Simulation summary

We ran DFT-PBE on TaNbRu₂ (P4/mmm) and found that its D(E) averaged from about 0.2 eV below to about 0.2 eV above E_F is 0.892 states/eV per atom and its average electron speed at the Fermi level is 3.878 10⁵ m/s.

We ran DFT-PBEsol on L10 PdAu (P4/mmm) and found that its calculated density is 16.03 g/cc, its ⟨d_NN⟩ is 2.805 angstrom, its Pd–neighbour distance averaged over the 12 closest atoms is 2.812 angstrom and its Au–neighbour distance averaged over the 12 closest atoms is 2.812 angstrom.